formula & symmetry & system & method & remark & result \\
\hline
alpha-quartz SiO2 & P3221 & Zr on Si's site next to a vacancy of O, charge +1, spin 1/2, about C1 symmetry, nucleus: O with 2 Si at 1.58 to 1.64 Å, 1.58 Å from the atom with the most spin & DD-PBE0 on HSE06 geometries & this charge is never the stable one & ¹⁷O hyperfine coupling (A$_{xx}$ + A$_{yy}$ + A$_{zz}$)/3 -38.9 MHz; b(¹⁷O) in A∥ = a + 2b -11.8 MHz; C$_Q$(¹⁷O) -5.39 MHz; net unpaired spin inside the atomic Voronoi polyhedron 0.071 electrons \\
HfO$_2$ (hafnium dioxide) & Pca2$_1$ & substitutional N on the O site, charge 0, spin 1/2, on the O site with 3 Hf at a mean 2.10 Å, about C1 symmetry, nucleus: O with 4 Hf at 2.12 to 2.26 Å, 2.8 Å from the atom with the most spin & hybrid DFT (HSE06) & the electron may be partly the host's own & ¹⁷O hyperfine coupling (A$_{xx}$ + A$_{yy}$ + A$_{zz}$)/3 -8.68 MHz; b(¹⁷O) in A∥ = a + 2b -4.10 MHz; C$_Q$(¹⁷O) -1.13 MHz; quadrupole asymmetry parameter 0.67; net unpaired spin inside the atomic Voronoi polyhedron 0.024 electrons; PAW-sphere s spin population of the atom 0.001 electrons \\